DFT results

At the perturbation theory (r2SCAN) level, CdAlAsSe (space group R3m) (temperature: 300, bands: hse06, carriers: electrons, doping: 19) shows an ε_inf specified in the AMSET settings of 7.4.
At the r²SCAN level, YPdAg2 (space group I4/mmm, no. 139) shows a net spin moment of 0.0 Bohr magnetons per atom.
At the r²SCAN level, Ti3V3Si2B (space group P-62m, no. 189) shows a bulk modulus B_0 of 164 GPa.
At the r2SCAN+rVV10 level, CuGa3P2Se2 (space group P-4m2) shows a D_calc of 4.92 g cm⁻³, an energy above the lowest-energy combination of other phases of 8 meV/atom and an atomization energy per atom of 3.75 eV/atom.
At the GGA-PBEsol level, FeCo2B (space group Pnma, no. 62) shows a mean spin polarization of the phonon-limited electrical conductivity of 87 %, a maximum current spin polarization in any direction (electron–phonon scattering only) of 91 %, a magnitude of the mean phonon-limited current spin polarization of 87 % and a ρ_el-ph (T = 300 K, lowest-resistivity direction) of 24.56 micro-ohm cm.
According to r²SCAN, ruthenium(VI) oxide (RuO3) (space group P6_322, no. 182) has a D_calc of 5.91 g cm⁻³, an energy above the lowest-energy combination of other phases of 79 meV/atom, an atomization energy per atom of 4.53 eV/atom and a DOS(E_F) of 0.33 per eV per atom.
According to r²SCAN, PtCu7 (space group Fm-3m) has a bulk modulus B_0 of 178 GPa.
At the r²SCAN level, Ti4O3N (space group Pm-3m, no. 221) shows a bulk modulus B_0 of 230 GPa.
According to r²SCAN, BaSr3Zr4O12 (space group P4/mmm, no. 123) has an electronic contribution to the dielectric constant from r2SCAN of 4.27.
At the HSE level, MgGa2SiN4 (space group Pmn21) shows a net spin moment of 0.0 Bohr magnetons per atom.
According to r2SCAN+U, CuCd2(PO4)2 (space group P-1, no. 2) (remark: the magnetic order is undecided) has a net spin moment of 0.0 Bohr magnetons per atom.
At the r2SCAN, of the electrons alone, at long wavelengths level, BaSb2O(BO3)2 (space group Pnma, no. 62) shows a double refraction of 0.140 and an optical refractive index of 1.850.
At the r²SCAN level, spinel cobalt gallate shows a formation energy from the elements of -1.8 eV/atom.
According to r2SCAN+rVV10, SrCu2GeSe4 (space group Ama2) has a D_calc of 5.34 g cm⁻³, an energy above the lowest-energy combination of other phases of 13 meV/atom and an atomization energy per atom of 3.94 eV/atom. Measurements on it find a density of 5.279 g/cm³ (orthorhombic, single crystal, from X-ray cell).
According to r²SCAN, Zr6RuO (space group P-1, no. 2) has a G of 65 GPa and a modulus of elasticity of 168 GPa.
According to r2SCAN+rVV10, for the best-conducting or the mean polarisation, Nb3SiC (space group Cmcm, no. 63) (remark: above a zero of ε1 at 1.18 eV that is too damped to count) has an energy ħω_pl of the lowest plasma resonance (highest-conductivity or mean polarisation) of 20.38 eV.